Simulation summary

[DFT-HSE06] GaAgSe₂ [P4̄m2]: formation enthalpy = -0.55 eV atom⁻¹; vs measured: GaAgSe2 (I-42d): formation enthalpy = -239.4 kJ/mol (298 K, EMF)
[DFT-r2SCAN] SrBaTe₂ [P4/mmm], under uniaxial strain of -2% in the [001] direction: lattice parameter a = 4.892 Å, c = 6.763 Å, mass density = 4.926 g/cm3, mean nearest-neighbour (NN) spacing = 3.381 Å, distance from strontium to the closest atom in its first coordination shell = 3.381 Å, first-shell Sr bond distance (max.) = 3.459 Å
[DFT-HSE06] CaSrO₂ [P4/mmm]: calculated band gap = 4.92 eV
[HSEsol] CuNiSb₂ [P3̄m1], -2% (112̄0) biaxial strain: calculated band gap = 0.00 eV